Computed values

Formula; Space group; System; Theory; Remark; Energy of formation [eV]
Mn₄O₈Sn; C2/m; neutral O vacancy (V(O)) (site 1 of 3), pure-element reservoirs, 26-atom supercell; DFT-PBEsol; not the ground state; 3.4